bare Si(100), with buckled dimers (p(2×2)), Al atom (in CH3Al; bonded to C, and to 3 Si of the surface) of reacted AlHMe2 (split into CH4Al (on Si) and CH3 (on Si)), coverage 0.85 per nm² | HSE06 ΔSCF on r²SCAN+rVV10 geometries (remark: its lab check passed, but had no case like this; its calibration, in a metal, may not carry over; other products may be lower) | Al 2p3/2 core-level binding energy (CLBE, from the surface's pre-adsorption vacuum level, aligned to one measured peak): 78.55 eV
bare alpha-Al2O3 (0001), surface Al atom (bonded to 5 O; 1.5 Å below the adsorbate-free surface's top heavy atom) beside intact adsorbed WF6, coverage 0.73 per nm² | PBEsol ΔSCF on r²SCAN+rVV10 geometries (remark: its lab check passed, but had no case like this; partly dissociated, with a bond stretched by over 18%; its calibration, in a metal, may not carry over; at best metastable, as a reacted form is lower; a bond of the surface opens) | Al 2p3/2 core-level binding energy (CLBE, from the surface's pre-adsorption vacuum level, aligned to one measured peak): 78.72 eV
bare NiAl(110), surface Al atom (bonded to 6 Ni and 2 Al, and to N of the adsorbate; 0.3 Å above the adsorbate-free surface's top heavy atom; one of 2 alike) beside intact adsorbed Al(NMe2)3, coverage 1.08 per nm² | r²SCAN ΔSCF on r²SCAN+rVV10 geometries (remark: its lab check passed, but had no case like this; its calibration, in a metal, may not carry over) | binding energy of the Al 2p3/2 photoemission line (zero at the Fermi level, calibrated using one measured line): 72.70 eV
pristine Al(111), surface Al atom (bonded to 9 Al, and to Si of the adsorbate; 0.2 Å above the adsorbate-free surface's top heavy atom) beside intact adsorbed SiH2Cl2, coverage 0.91 per nm² | r²SCAN ΔSCF on r²SCAN+rVV10 geometries (remark: its lab check passed, but had no case like this; partly dissociated, with a bond stretched by over 18%; at best metastable, as a reacted form is lower) | binding energy of the Al 2p3/2 photoemission line (zero at the Fermi level, calibrated using one measured line): 72.58 eV | ΔBE(Al 2p3/2) vs. the substrate peak: -0.07 eV | Al 2p3/2 initial-state shift vs. the substrate line: -0.07 eV | final-state term of ΔEB(Al 2p3/2) relative to the substrate peak: 0.00 eV
OH-terminated amorphous SiO2 (4.1 OH nm⁻²), Al atom (in C4H10AlO; bonded to O and C, and to O of the surface) of reacted AlMe2(OiPr) (split into C4H10AlO (on O) and CH3 (on Si)), coverage 0.69 per nm² | PBEsol ΔSCF on r²SCAN+rVV10 geometries (remark: its lab check passed, but had no case like this; one small patch, and a learned potential made the glass; the surface is metastable, as it has a lower form; its calibration, in a metal, may not carry over; other products may be lower) | Al 2p3/2 core-level binding energy (CLBE, from the surface's pre-adsorption vacuum level, aligned to one measured peak): 80.12 eV
AlN(10-10) (clean surface), surface Al atom (bonded to 3 N, and to Cl of the adsorbate; 0.1 Å above the adsorbate-free surface's top heavy atom) beside the adsorbed product of the step MoO2Cl2 → MoO2Cl* + Cl*, coverage 1.08 per nm² | HSE06 ΔSCF on r²SCAN+rVV10 geometries (remark: its lab check passed, but had no case like this; its calibration, in a metal, may not carry over; the product may have lower forms) | Al 2p3/2 core-level binding energy (CLBE, from the surface's pre-adsorption vacuum level, aligned to one measured peak): 78.41 eV
RuAl(110) (clean surface), surface Al atom (bonded to 6 Ru and 4 Al, and to Ru of the adsorbate; level with the adsorbate-free surface's top heavy atom; one of 2 alike) beside reacted RuCp2 (split into C10H9Ru (on Al and Ru) and H (on Ru)), coverage 1.00 per nm² | RPBE ΔSCF on r²SCAN+rVV10 geometries (remark: its lab check passed, but had no case like this; its calibration, in a metal, may not carry over; other products may be lower) | binding energy of the Al 2p3/2 photoemission line (zero at the Fermi level, calibrated using one measured line): 72.09 eV
bare CoSi2(111), ending in a Si-Co-Si trilayer, Al atom (in CH3Al; bonded to C, and to 3 Si and 3 Co of the surface) of reacted AlMe3 (split into CH3Al (on Co and Si) and 2 × CH3 (on Si)), coverage 0.91 per nm² | RPBE ΔSCF on r²SCAN+rVV10 geometries (remark: its lab check passed, but had no case like this; its calibration, in a metal, may not carry over; other products may be lower) | binding energy of the Al 2p3/2 photoemission line (zero at the Fermi level, calibrated using one measured line): 72.65 eV
bare β-Si3N4 (10-10) surface, Al atom (in CH3Al; bonded to C, and to 3 N of the surface) of reacted AlMe2Cl (split into CH3Al (on N), CH3 (on Si) and Cl (on Si)), coverage 0.76 per nm² | HSE06 ΔSCF on r²SCAN+rVV10 geometries (remark: its lab check passed, but had no case like this; its calibration, in a metal, may not carry over; other products may be lower) | Al 2p3/2 core-level binding energy (CLBE, from the surface's pre-adsorption vacuum level, aligned to one measured peak): 79.56 eV
pristine Ir(111), Al atom (bonded to 3 Cl, and to Ir of the surface) of intact adsorbed AlCl3, coverage 0.98 per nm² | r²SCAN ΔSCF on r²SCAN+rVV10 geometries (remark: its lab check passed, but had no case like this; its calibration, in a metal, may not carry over) | binding energy of the Al 2p3/2 photoemission line (zero at the Fermi level, calibrated using one measured line): 73.53 eV